DFT results

compound  symmetry  functional  shear modulus [GPa]  Young's modulus [GPa]  experimental value
orpiment (As2S3)  -  r2SCAN+rVV10  14  34  As2S3 (amorphous): shear modulus 6 GPa, Young's modulus 15.9 GPa (298 K)
BiMgTe  R-3m  r²SCAN  9  23  -